First-principles data

crystal; space group; theory; average electron speed at the Fermi level [10⁵ m/s]
InBi (indium monobismuthide); P4/nmm; GGA-PBE; 6.464
Au1 Pd1; R-3m; GGA-PBE; 5.155